At the RPA+ on r²SCAN's orbitals level, Ge migration by the interstitial mechanism in GaP (zinc-blende, charge +2) shows a barrier to long-range migration in 3D of 1.19 eV.